At the r2SCAN+rVV10 level, KLi3S2 in P4/nmm shows a density of 1.89 g/cm³, an energy above competing phases of 11 meV/atom and a cohesive energy of 3.45 eV/atom.